DFT results

Q: What does r²SCAN+U shifted to the HSE06 gap give for Na2Co(SO4)2·4H2O [P21/c]?
A: The n_∞ is 1.54, the ε_∞ is 2.37, the refractive index n (λ = 589 nm) is 1.55, the birefringence Δn at long wavelengths is 0.014, the birefringence Δn at 589 nm is 0.015 and the V_d is 76.
In experiments on it, the refractive index is 1.517 (at 589 nm, middle principal value).

Q: What does r²SCAN + SOC give for CrNi7 [Fm-3m]?
A: The magnetic polarization J (spin only) is 0.97 T.

Task: estimate the r²SCAN+rVV10 result for Y8Pt3Te4S [R-3m].
Answer: Y 4d partial density of states at the Fermi level per eV per Y atom 0.95, Pt 5d partial density of states at the Fermi level per eV per Pt atom 0.090, Te 5s partial density of states at the Fermi level per eV per Te atom 0.011, Te 5p partial density of states at the Fermi level per eV per Te atom 0.13 and S 3p partial density of states at the Fermi level per eV per S atom 0.058

Task: estimate the r²SCAN result for Ag3O [P-31m].
Answer: imaginary part of the dielectric constant due to interband transitions at 3 eV 10 and imaginary part of the dielectric constant due to interband transitions at 5 eV 4.8

Task: estimate the HSE result for InAlO3 [Pnma].
Answer: computed band gap 4.13 eV

Task: estimate the r²SCAN result for Ag3GeF9 [C2/c].
Answer: 2p orbital population per F atom (occupied states) 5.6 and occupied F 2p band center relative to the valence band maximum -4.04 eV

Task: estimate the r²SCAN result for Ta2Fe3Ir [P63/mmc].
Answer: ρλ figure of merit along the worst transport axis 19.2 ×10⁻¹⁶ Ω m²

Q: What does r²SCAN give for Ba2MgAlSi2 [Ibam]?
A: The formation energy from the elements is -0.41 eV/atom.